{"compound": "LaCu10In", "space_group": "Pmmm, no. 47", "system": "point defect Pt_Cu (site 3 of 5), 1 in 20", "method": "vdW-DF2", "density of states within about 0.4 eV of the Fermi energy [states/eV per atom]": 0.413}
{"compound": "Fe2Co3Ni3", "space_group": "P-4m2, no. 115", "system": "point defect Mo_Fe (next to 8 Co and 4 Ni), 1 in 8", "method": "PET-OMat-S (machine-learned potential)", "substitutional energy [eV]": 0.4}
{"compound": "(010)-oriented Rh2AgZn3 surface", "space_group": "Cmmm, no. 65", "system": "12.7 Å film", "method": "HSE06", "density of states within about 0.2 eV of the Fermi energy [states/eV per atom]": 0.187}
{"compound": "BaCrO4", "space_group": "I41/amd", "system": "(110) surface, 11.1 Å film", "method": "r²SCAN", "surface formation energy [J/m^2]": 0.4}
{"compound": "Sc2Ti6AsP3", "space_group": "Amm2, no. 38", "method": "PET-OMAD-S (machine-learned potential)", "atomic volume [A^3/atom]": 15}
{"compound": "PaCl4 (protactinium tetrachloride)", "space_group": "I4_1/amd, no. 141", "system": "(001) surface plane, 5.6 Å film", "method": "HSE06", "highest spin magnetic moment among all atomic sites [μ_B]": 0.924}
{"compound": "(100)-oriented orthorhombic yttrium orthoferrite surface", "space_group": "Pnma, no. 62", "system": "11.1 Å film", "method": "vdW-DF", "workfunction [eV]": 4.2}
{"compound": "Ca2MgCu3Sn4", "space_group": "C222, no. 21", "system": "point defect Li_Ca, 1 in 6", "method": "LDA", "remark": "doubtful: it includes the strain energy of another functional's geometry", "substitutional energy [eV]": 1.9}
{"compound": "CdSnSCl2", "space_group": "Cmcm, no. 63", "system": "point defect O_Cl, 1 in 12", "method": "LDA", "net spin magnetisation per cell [μ_B]": 1, "highest spin magnetic moment among all atomic sites [μ_B]": 0.413}
{"compound": "(100)-oriented Pt8In surface", "space_group": "I4/mmm, no. 139", "system": "16.8 Å film", "method": "PBEsol", "density of states within about 0.2 eV of the Fermi energy [states/eV per atom]": 1.138}
{"compound": "Sr3Pd2Ge4", "system": "slab cut parallel to the (110) plane, about 8 Å thick (on the ordered crystal's own axes), with Cu for the outermost Pd", "method": "r²SCAN", "calculated energy band gap [eV]": 0.0}
{"compound": "(010)-oriented Pt5NiGe4 surface", "space_group": "Amm2, no. 38", "system": "3.5 Å film", "method": "HSE06", "conduction band minimum below the vacuum level [eV]": 4.7}
{"compound": "Y3CuSiS7", "space_group": "P6_3, no. 173", "system": "point defect Sb_S (site 2 of 3), 1 in 14", "method": "MACE-MPA-0+D3(BJ) (machine-learned potential)", "substitutional energy [eV]": 3.3}
{"compound": "Ti3Mo5", "space_group": "Im-3m, no. 229", "method": "r²SCAN", "calculated energy band gap [eV]": 0.0}
{"compound": "(11-20)-oriented Zr4ZnGaC2 surface", "space_group": "P-6m2, no. 187", "system": "6.6 Å film", "method": "PBEsol", "density of states within about 0.2 eV of the Fermi energy [states/eV per atom]": 0.714}
{"compound": "(101)-oriented Zr5Te4 surface", "space_group": "I4/m, no. 87", "system": "3.6 Å film", "method": "PET-OMat-S (machine-learned potential)", "surface formation energy [J/m^2]": 1.0}